Computed values

diffusion of the interstitial C along the Σ5 (210)[001] symmetric tilt grain boundary in L12 Al3Sc was studied in DFT (r2SCAN) (remark: not checked against measurements), where its segregation energy from the same defect in bulk Al3Sc (negative if bound) equals -0.39 eV.